Q: What does G₀W₀@PBEsol give for Cd1 Pd1 in P4/mmm, #123 (start: PBEsol)?
A: The electron lifetime at 2 eV (G0W0 on PBEsol) is 12.6 fs, the electron inelastic mean free path at 2 eV (G0W0 on top of PBEsol) is 18.1 nm, the G0W0/PBEsol hot-hole lifetime at 2 eV is 12.0 fs, the hole inelastic mean free path at 2 eV (G0W0 on top of PBEsol) is 2.7 nm and the electron inelastic mean free path at 5 eV (G0W0 on top of PBEsol) is 3.8 nm.

Task: estimate the G₀W₀@PBEsol result for W2AlSi3 in P4mm (start: PBEsol).
Answer: electron lifetime at 2 eV (G0W0 on PBEsol) 14.1 fs, electron inelastic mean free path at 2 eV (G0W0 on top of PBEsol) 8.5 nm, G0W0/PBEsol hot-hole lifetime at 2 eV 6.6 fs, hole inelastic mean free path at 2 eV (G0W0 on top of PBEsol) 1.9 nm and electron inelastic mean free path at 5 eV (G0W0 on top of PBEsol) 1.8 nm

Q: What does G₀W₀@PBEsol give for C4 Ta3 Ti1 in Pm-3m, #221 (start: PBEsol)?
A: The electron lifetime at 2 eV (G0W0 on PBEsol) is 7.9 fs, the electron inelastic mean free path at 2 eV (G0W0 on top of PBEsol) is 3.4 nm, the G0W0/PBEsol hot-hole lifetime at 2 eV is 14.8 fs, the hole inelastic mean free path at 2 eV (G0W0 on top of PBEsol) is 10.6 nm and the electron inelastic mean free path at 5 eV (G0W0 on top of PBEsol) is 1.4 nm.

Q: What does G₀W₀@PBEsol give for Mn3SiC in Cmcm?
A: The electron lifetime at 2 eV (G0W0 on PBEsol) is 3.4 fs, the electron inelastic mean free path at 2 eV (G0W0 on top of PBEsol) is 0.7 nm, the electron inelastic mean free path at 5 eV (G0W0 on top of PBEsol) is 0.5 nm, the G0W0/PBEsol hot-hole lifetime at 2 eV is 2.7 fs, the hole inelastic mean free path at 2 eV (G0W0 on top of PBEsol) is 0.5 nm and the ratio of majority-spin to minority-spin electron inelastic mean free paths at 2 eV (G0W0 on PBEsol) is 5.3.